Calculated properties

Crystal	Symmetry	Case	Method	Remark	Defect formation energy [eV]
Cu<sub>9</sub>Pd<sub>2</sub>Pt	P4/mmm	point defect Va<sub>Pt</sub><sup>0</sup>, relative to the pure elements, supercell of 48 atoms	HSE06	doubtful: it includes the strain energy of another functional's geometry	1.81
NbHf<sub>2</sub>TiC<sub>4</sub>	R3m	point defect Va<sub>C</sub><sup>0</sup> (next to 6 Hf), relative to the pure elements, supercell of 32 atoms	PET-OMat-S (machine-learned potential)	-	1.28
RbNaCuAs	P21/m	neutral Xe interstitial, 32-atom cell, from the pure elements	HSE06	doubtful: it includes the strain energy of another functional's geometry	2.27
strontium scandate	Fd-3m	point defect Va<sub>Sc</sub><sup>0</sup>, relative to the pure elements, supercell of 56 atoms	r2SCAN	doubtful: it includes the strain energy of another functional's geometry	14.47
PtSrO<sub>3</sub>	Cmcm	point defect Va<sub>Pt</sub><sup>0</sup>, relative to the pure elements, supercell of 30 atoms	HSE06	doubtful: it includes the strain energy of another functional's geometry	5.84
Rb3BiF6	R3	neutral Rb vacancy (site 3 of 3), 30-atom cell, from the pure elements	PET-OMat-S (machine-learned potential)	-	4.30
Ta<sub>2</sub>Y<sub>2</sub>C<sub>3</sub>	P-1	point defect Y<sub>Ta</sub><sup>0</sup>, relative to the pure elements, supercell of 35 atoms	HSE06	doubtful: it includes the strain energy of another functional's geometry	1.15
VNb<sub>2</sub>Hf<sub>2</sub>C<sub>5</sub>	R-3m	point defect Va<sub>Hf</sub><sup>0</sup>, relative to the pure elements, supercell of 40 atoms	PET-OMAD-S (machine-learned potential)	-	7.86